DFT results

Crystal	Space group	Case	Functional	Remark	Result	experiment
Si2=N• dangling bond near the Si3N4/polar Al0.25Ga0.75N interfaces	-	3.3 Å into the amorphous Si3N4 from interface 1, the metal face, (0001), of Al0.25Ga0.75N against Si3N4, total charge 0, reaction: N-H + H′2 → N-H′ + HH′	HISS + transition-state theory with a kT/h prefactor	one path at one site in one model; not checked against measurements	decadic logarithm of the forward rate constant in 1/s, corrected for zero-point energy, at 125 °C -13.2; decadic logarithm of the forward rate constant in 1/s, corrected for zero-point energy, at 400 °C -2.3; decadic logarithm of the ZPVE-corrected rate constant of the reverse reaction in s⁻¹ at 125 °C -13.2; decadic logarithm of the ZPVE-corrected rate constant of the reverse reaction in s⁻¹ at 400 °C -2.3	-
bare Cu(111)	-	C atom (bonded to 2 H, O and C; one of 2 alike) of intact adsorbed ethylene glycol, coverage 1.14 per nm²	r²SCAN on r²SCAN+rVV10 geometries	-	net Bader charge of the carbon atom in the ground state 0.53 e; Bader charge of C with the core hole (hole charge included) -0.56 e; increase in the adsorbate's Bader electron population with the core hole (an overestimate of the charge transfer) 0.37; range of initial-state C 1s core-level shifts among like atoms (max − min) 0.10 eV	-
amorphous SiO2 surface with an OH density of 4.1 nm⁻²	-	reaction O-H* + SiMe3Cl → O-SiMe2Cl* + CH4 (first ligand exchange), 1.45 nm² supercell	HSE06-D3(BJ)//r²SCAN+rVV10	r2SCAN+rVV10 missed its lab check on barriers; one patch of a glass that a learned potential made	activation energy from the adsorbed state 2.13 eV; saddle-point energy relative to the separated reactants 1.14 eV; reverse barrier from the adsorbed products 3.12 eV; Ea,overall incl. desorption (largest energy increase from any state to a later one) 2.13 eV	-
monoclinic (P21/c) HfO2 with Y on 6.25% of the cation sites, compensating vacancies on 1.56% of the O sites and uncompensated vacancies on 3.12% of the O sites	-	stress-free, one quasi-random Hf30Y2O61 cell	HSE06	not checked against measurements	shortest axis of the pseudocubic unit cell 5.149 Å; intermediate edge length of the pseudocubic cell 5.184 Å; max(apc, bpc, cpc) 5.310 Å	-
vanadium tetrafluoride	P21/c, #14	-	optB88-vdW//rev-vdW-DF2	not checked against measurements; has imaginary modes; open d shells are described poorly without a U	formation enthalpy -3.0 eV/atom	formation enthalpy = -1404 kJ/mol (298 K)
1L-MoS2 after adsorption of 8.6 Cl/nm²	-	1.40 nm² supercell	RPBE//r²SCAN+rVV10	a rebuilt layer, which a real surface needn't reach	vacuum potential energy step change from the unmodified surface, relative to the deep-slab potential 1.08 eV	-
nickel monosilicide	Pnma, #62	free-standing 0.83 nm thick (010) film, thickness of 5 atomic planes	PBEsol on rescaled r²SCAN geometries	-	DOS at EF 0.341 states/(eV atom)	-
MgIn3	Pm-3m	-	RPBE + Boltzmann transport with electron-phonon scattering	the same calculation in r2SCAN missed its lab check on Hall coefficients for a constant mean free path; may not be converged; the functionals disagree on the Hall coefficient's sign	normal Hall coefficient at 295 K (low field, negative for n-type conduction) -0.099 ×10⁻¹⁰ m³/C; phonon-limited Hall mobility μH at 295 K 1.0 cm² V⁻¹ s⁻¹	-
gas-phase dissociative ionization e⁻ + AlH2(tBu) → AlH(tBu)⁺ + H + 2 e⁻	-	-	CCSD(T)//ωB97X-D3(BJ)	not checked against measurements	0 K thermochemical threshold energy 9.97 eV	-
HCO* → CO* + H* on Pt(111)	-	-	r²SCAN+rVV10//rev-vdW-DF2	not checked against measurements	reaction energy with each species adsorbed separately -1.18 eV	-
the reaction cyclo[C(C(C)(CH2))CHCHC(CO)CHCH]* → cyclo[C(C(C)(CH2))CHCHCCHCH]* + CO* on Ru(10-11)	-	-	rev-vdW-DF2	this method missed its lab check	forward barrier Ea,fwd, referenced to the adsorbed reactant 1.03 eV	-
amorphous-phase Si2N2O	-	reaction Si-N + HF → Si-F + H-N of one molecule with one Si-N bond, representative scissile bond of 1.75 Å, attacked Si center 4-fold coordinated by N, departing N 3-fold by Si, angled 109° and 121° from that bond	rev-vdW-DF2 on r²SCAN+rVV10 geometries	the same calculation in r2SCAN+rVV10 missed its lab check on reaction energies; a learned potential made the glass; the attacked bond doesn't fully break	reaction energy ΔE referenced to the isolated molecule and the bare glass, negative if favorable 0.37 eV	-
H2S on bare C54-phase TiSi2(001)	-	adsorbed without dissociation, 0.64/nm²	r²SCAN+rVV10	not checked against measurements; the thin slab distorts; the surface is metastable, as it has a lower form; at best metastable, as a reacted form is lower in r2SCAN+rVV10	adsorption energy E_ads (negative = exothermic) -0.92 eV	-
wurtzite Ga0.75Sc0.25N alloyed with B at 16.7% of the cation sites	-	σ = 0, Ga28Sc12B8N48 SQS (one configuration), homogeneous P reversal, wurtzite → h-BN-like → inverted wurtzite	LDA	-	ferroelectric polarization Ps along c, half of the total reversal 2P_s 125.7 μC/cm²	-
In_i in a-SiN:H ([H] = 20 at.%)	-	charge state +1, averaged over the lowest-energy site in each cell	r2SCAN	this method missed its lab check; the glass is a bond-switching model; the guest binds to a flaw of the glass in some cells	distance from In to its nearest neighbor 2.42 Å	-
monoclinic P21/c ZrO2 with 3.12% cation-site Sr doping and 1.56% of O sites vacant for charge compensation	-	-2% biaxial strain relative to the polar phase's (001) plane, lowest-energy orientation for this phase, one Zr31SrO63 SQS cell	r²SCAN+rVV10	not checked against measurements	average clamped static dielectric constant 19.0; static permittivity normal to the film at fixed strain, with its long axis along the film's normal and its twofold axis in the film's plane 16.4; one third of the trace of the optical dielectric tensor 4.87; lowest principal static dielectric constant at constant strain 16.1; intermediate principal component of the static permittivity tensor (clamped) 20.0; maximum principal value of the clamped static dielectric tensor (constant strain) 20.8	-
polar Pca2₁ Hf0.5Zr0.5O2 containing Ga on 6.25% of cation sites together with compensating O-site vacancies on 1.56% of O sites	-	-2% biaxial strain relative to the polar phase's (001) plane, lowest-energy orientation for this phase, one Hf15Zr15Ga2O63 SQS cell	PBEsol	not checked against measurements	ΔE vs. polar Pca21 film -20.3 meV per formula unit	-
amorphous HfO2 surface with an OH density of 6.7 nm⁻²	-	bis(ethylcyclopentadienyl)ruthenium adsorbed on a full inhibitor layer of butylphosphonic acid (bound by BuPO3H2 + OH* → PC4H10O3* + H2O; 3.3 per nm²), less one molecule per cell,, surface cell area 1.19 nm²	rev-vdW-DF2//r²SCAN+rVV10	not checked against measurements; one patch of a glass that a learned potential made	non-dissociative adsorption energy (negative if bound) -1.17 eV	-
SrIrP	P213, #198	structure optimized with r2SCAN	r²SCAN + SOC	-	Fermi velocity averaged over the Fermi surface 4.78 ×10⁵ m/s	-
silicon (100) surface in the 2×1 reconstruction with one chlorine atom at each end of every dimer	-	etch step (*Si)2(*SiCl)SiCl + HCl(g) → (*Si)(*SiCl)SiCl2 + *SiH (HCl breaking the Si-Si back bond; biaxially strained by -2%), cell area 1.14 nm²	transition-state theory on rev-vdW-DF2//r²SCAN+rVV10	r2SCAN+rVV10 missed its lab check on barriers; a higher saddle may lie on the way; a lower path may exist	log10 of the rate of passage through the TS in s⁻¹ per free site from the gas-phase reactant at 1 Torr and 25 °C -22.5; log10 of the rate of passage through the TS in s⁻¹ per free site from the gas-phase reactant at 1 Torr and 250 °C -11.6; log10 of the rate of passage through the TS in s⁻¹ per free site from the gas-phase reactant at 1 Torr and 600 °C -5.7; log10 of the forward rate constant (s⁻¹) at 25 °C, starting from the adsorbed reactant -16.3	-
a-InGaZnO4 at a low density of 4.75 g/cm³	-	O atom (bonded to 1 Ga and 2 Zn at 1.84 to 1.94 Å), defect-free, melt-quenched sample 1	HSE06 on r²SCAN geometries	such values missed their lab check; a learned potential made the glass	¹⁷O quadrupole coupling C_Q (eQV_zz/h) 5.31 MHz	-
Ir(111)-(2×2)-O (θ = 1/4, fcc sites)	-	surface Ir atom (bonded to 9 Ir, and to C of the adsorbate; 1.0 Å below the adsorbate-free surface's top heavy atom) beside intact adsorbed dicobalt hexacarbonyl tert-butylacetylene, adsorption density 0.98 nm⁻²	r²SCAN on r²SCAN+rVV10 geometries	at best metastable, as a reacted form is lower	net Bader charge of the iridium atom in the ground state 0.10 e; Bader charge of Ir with the core hole (hole charge included) -0.07 e	-
reaction Co(tmeda)(C2H4)Cl* → Co(tmeda)Cl* + C2H4* on Al/Co-terminated CoAl(110)	-	tmeda: tetramethylethylenediamine	harmonic transition-state theory on RPBE//rev-vdW-DF2	a pose with a barely broken bond is lower; may include the slab's own magnetism	log10 k_fwd (s⁻¹) at 200 °C 12.7; log10 k_fwd (s⁻¹) at 300 °C 13.0; log10 k_fwd (s⁻¹) at 400 °C 13.1	-
gas-phase dissociative electron attachment e⁻ + MoMeCl2 → MoMeCl + Cl⁻	-	-	ωB97M-V//ωB97X-D3(BJ)	not checked against measurements	0 K thermochemical threshold energy 0.49 eV	-